DFT results

crystal, space group, system, functional, result
Sr₁₆CuCr₇W₈O₄₈, P1̄, -, r²SCAN+U, energy of formation -2.76 eV/atom
SnGe3O8, P-421m, (101) surface, r2SCAN, surface energy 0.99 J/m2
HfZn, R-3m, (10-11) surface, r2SCAN, surface energy 1.91 J/m2
Cd₇PdCl₁₂F₆(0001) slab, P312, -, r²SCAN+rVV10, semilocal ionisation energy 8.09 eV; semilocal electron affinity 6.12 eV
HfVP, Pnma, -, r2SCAN, density 9.71 g/cm³; energy above competing phases -146 meV/atom; cohesive energy 5.98 eV/atom; states at Fermi level 0.42 per eV per atom
LaB₃N(211) slab, I4/mmm, -, r2SCAN, surface energy 1.52 J/m2
La2TiIrO6, P21/c, -, r2SCAN, net moment 0.00 μB/atom
SnSb₂I₂, P3̄m1, -, r2SCAN, electronic permittivity by r2SCAN 9.28
InGa₃Sb₃As(101̄0) slab, P6₃mc, -, r2SCAN, surface energy 0.41 J/m2
Ag₁₆BiAl₇B₈Se₃₂, P4̄, -, HSEsol, volume 21.6 Å³/atom
titanium digermanide (TiGe₂), Cmcm, -, LDA, shear modulus 88 GPa; Young's modulus 214 GPa
KAg₂₃YNi₇F₄₈, P1̄, -, r²SCAN+U, calculated band gap 0.11 eV